Simulation summary

r2SCAN meta-GGA run on tetragonal copper dialuminide [I4/mmm, #139], (001) in-plane biaxial strain of +1.2% finished: density of states within about 0.2 eV of the Fermi level = 0.342 states/eV per atom, mean Fermi velocity = 11.56 10⁵ m/s, energy relative to the unstrained cell = 2.071 meV/atom, mean in-plane stress, positive in tension = 2.271 GPa
DFT (PBEsol) run on tetragonal Al2NiRu [P4/mmm, #123], (001) in-plane biaxial strain of +2% finished: density of states within about 0.2 eV of the Fermi level = 0.344 states/eV per atom, mean Fermi velocity = 5.359 10⁵ m/s, energy relative to the unstrained cell = 10.04 meV/atom, mean in-plane stress, positive in tension = 6.652 GPa